## non-crystalline InGaZnO4, In atom (bonded to 6 O at 2.05 to 2.37 Å), defect-free, quenched sample 7
HSE06 on r2SCAN geometries results
remark: such values missed their lab check, which had only other elements; a learned potential made the glass
QCC C_Q for In-115: -222 MHz